Computed values

crystal	theory	remark	result
free-standing single layer of 1T-SnS$_2$ with one adsorbed palladium atom	r2SCAN+rVV10	-	equilibrium charge state at midgap 0.00 e
S-site H in free-standing 1T-PtS$_2$ single layer	dielectric-dependent range-separated hybrid r2SCAN	-	equilibrium charge state at midgap 0.00 e; upper end of the range of stable charges 1 e; q$_{min}$ (stable charge states) -1 e
free-standing h-BN monolayer with an Mo adatom	r2SCAN+rVV10	a further charge may be stable	equilibrium charge state at midgap 0.00 e
Sb adatom on a freestanding 2H-MoTe$_2$ monolayer	rev-vdW-DF2	-	equilibrium charge state at midgap 0.00 e
Se on Hf's site in free-standing monolayer 1T-HfSe2	rev-vdW-DF2	-	equilibrium charge state at midgap 0.00 e
pair of substitutional N atoms on adjacent top and bottom S sites in freestanding monolayer 2H-MoS$_2$	r2SCAN+rVV10	-	equilibrium charge state at midgap 0.00 e
Mn_Mo in free-standing monolayer 2H-MoSe$_2$	rev-vdW-DF2	-	equilibrium charge state at midgap 0.00 e
adatom of O on free-standing monolayer WSe2 (2H) under 2% biaxial compression	rev-vdW-DF2	-	equilibrium charge state at midgap 0.00 e